## Zn-doped BAs (F-43m, 5.7×10²⁰ cm⁻³, 1.56% of B sites substituted), neutral dopants arranged periodically, cell fixed to the undoped r2SCAN cell
r²SCAN results
remark: the same calculation in HSE06 missed its lab check
change in m_opt with SOC relative to without SOC (undoped host, RBA, matched hole density): 14 %